Computed values

We ran DFT-r2SCAN on Zn on Ga's site with added H near the interface of Al2O3 on cation-terminated In0.5Ga0.5As(001) (3.4 Å beneath interface 1 in In0.5Ga0.5As, upper cation-terminated (001) In0.5Ga0.5As–Al2O3 interface) (remark: one site in one model; shallow levels aren't counted) and found that its equilibrium defect charge state across the full band gap of In0.5Ga0.5As is 0.00 e.